DFT results

[GGA-PBEsol] Cd1 K1 Li1 Te2 [I-4m2]: elastic Debye temperature θ_D = 144.3 K
[DFT-LDA] YCuS2 [P3m1]: elastic Debye temperature θ_D = 366.0 K
[GGA-PBEsol] As1 B1 In1 P1 [P3m1]: elastic Debye temperature θ_D = 374.4 K
[r²SCAN] Mo2 Ta1 W1 [P4/mmm]: elastic Debye temperature θ_D = 382.7 K
[GGA-PBEsol] Cu5 Ni1 Sn2 [Amm2]: elastic Debye temperature θ_D = 302.4 K
[GGA-PBEsol] Al1 O3 Sn1 [P-31m]: elastic Debye temperature θ_D = 437.5 K
[GGA-PBEsol] NbMo2Al [Ama2]: elastic Debye temperature θ_D = 488.8 K
[GGA-PBEsol] Ir5 V3 [Amm2]: elastic Debye temperature θ_D = 444.9 K